compound & case & theory & remark & result \\
\hline
FeSi-type BeAu & geometry optimized at the r²SCAN level & r2SCAN + Boltzmann transport with a constant mean free path & this method missed its lab check; the mean Hall coefficient's sign depends on the scattering that is assumed & ordinary weak-field Hall coefficient at 295 K (negative if electron-like) 4.62 ×10⁻¹⁰ m³/C \\
intergranular diffusion of Ag along the Σ5 (310)[001] symmetrical tilt boundary in fcc Au & - & RPBE & the same calculation in r2SCAN missed its lab check; may depend on the cell's width & activation energy including any defect formation (along [1-30]) 0.59 eV; activation energy in the easiest direction minus the bulk's -0.24 eV; activation energy in the easiest direction minus the bulk's, plus the segregation energy -0.29 eV \\
(010)-oriented 180° domain boundary in polar orthorhombic Hf0.125Zr0.875O2, space group Pca2_1 & wall without reversal of the tetragonal pattern, polar layer facing polar layer, one random supercell of 216 sites & r2SCAN+rVV10 & - & lattice constant a (of a single domain) 5.265 Å; lattice constant b (of a single domain) 5.056 Å; lattice constant c (of a single domain) 5.078 Å \\
amorphous SiO2 film surface with an areal OH density of 4.1/nm² & bis(ethylcyclopentadienyl)ruthenium adsorbed on a full inhibitor layer of 1,3-diisopropylimidazol-2-ylidene (bound by IiPr + H* → C9H17N2*; 0.7 per nm²), 1.45 nm² periodic slab model & transition-state theory on ωB97M-V//r2SCAN+rVV10 & not checked against measurements; one patch of a glass that a learned potential made; the slab has a lower form; with estimated vibrations & Arrhenius activation energy of molecular desorption (250 °C) 0.87 eV; log10 of the rate constant of molecular desorption in s⁻¹ (150 °C) 7.9; log10 of the rate constant of molecular desorption in s⁻¹ (250 °C) 9.9; log10 of the rate constant of molecular desorption in s⁻¹ (350 °C) 11.2 \\
InGaZnO4 in the amorphous phase & O atom (neighbours Zn at 1.98 Å (which has 4 O), In at 2.11 Å (6 O), In at 2.14 Å (3 O), Zn at 2.22 Å (4 O); 3.5 Å from the defect) at an O vacancy holding one H (charge 0; as H on metal; the missing O was bonded to 1 In and 3 Zn; nearest metals In at 1.6 Å, Zn at 2.2 Å, Zn at 2.3 Å, Zn at 3.0 Å and In at 3.2 Å) & r2SCAN meta-GGA & not checked against measurements; a learned potential made the glass; it may ionize in a larger cell; this form is never the stable one in HSE06 & isotropic ¹⁷O hyperfine coupling -67.8 MHz; principal ¹⁷O hyperfine value (smallest in size) -60.5 MHz; principal ¹⁷O hyperfine value (middle in size) -60.8 MHz; principal ¹⁷O hyperfine value (largest in size) -82.0 MHz \\
Li (single atom) / free-standing pristine 1L 1H-WS2 & - & HSE06+rVV10 on r2SCAN+rVV10 geometries & the same calculation in r2SCAN+rVV10 missed its lab check & binding energy (at its deepest site, against the free atom, positive if bound) 1.42 eV; energy relative to the free atom (at the transition state for passing through) 3.07 eV \\
Si(100)-(2×1), with one H on each dimer atom & etch step (*Si)2(*SiH)SiH + HF(g) + NH3(g) → (*Si)2(*SiH)SiF + H2(g) + NH3(g) (HF replacing H, with NH3 as the proton's relay), 1.18 nm² cell & RPBE//r2SCAN+rVV10 & not checked against measurements & co-adsorption energy of both molecules before reaction (negative if bound) -0.26 eV; reaction energy (from the separated reactants to the separated products) -0.85 eV; reaction energy (from the separated reactants to the adsorbed products, before desorption) -0.63 eV; desorption energy of both gaseous products -0.22 eV \\
gas-phase dissociation CoCp⁻ → Co + Cp⁻ & - & ωB97M-V//ωB97X-D3(BJ) & not checked against measurements; unsure, as CCSD(T) disagrees; a structure keeps a stray imaginary mode & dissociation energy at 0 K 1.94 eV \\
Ta(CH2)* dissociation to Ta* + CH2* over Si-terminated TaSi2(10-12) & - & rev-vdW-DF2 & this method puts whole depositions too far uphill; the surface itself rearranges & reaction energy (each species adsorbed separately) 0.31 eV \\
gas-phase reaction CoCp(CO)(SMe2) → CoCp(CO) + Me2S & - & ωB97M-V//PBE0-D3(BJ) & this method missed its lab check; unsure, as CCSD(T) disagrees; a ground state's spin is unsure & bond dissociation enthalpy at 298 K 59.9 kJ/mol; Gibbs energy of reaction at 298 K and 1 bar 3 kJ/mol; Gibbs energy of reaction at 500 K and 1 bar -37 kJ/mol; Gibbs energy of reaction at 700 K and 1 bar -76 kJ/mol \\
beta-silicon nitride & Ti interstitial (Ti_{i}), charge +2, spin 1, about S6 symmetry, nucleus: N with 3 Si at 1.70 to 1.73 Å, 4.47 Å from the atom with the most spin, mean of 6 alike & HSE06 hybrid DFT & - & principal ¹⁴N hyperfine value (smallest in size) 0.23 MHz; principal ¹⁴N hyperfine value (middle in size) 0.24 MHz; principal ¹⁴N hyperfine value (largest in size) 0.56 MHz; core-polarization part of the isotropic ¹⁴N hyperfine coupling -0.04 MHz \\
one Zr atom on free-standing monolayer h-BN with a single N vacancy & where it lands from below & r2SCAN+rVV10 & this method missed its lab check & height above the sheet's mid-plane -1.98 Å \\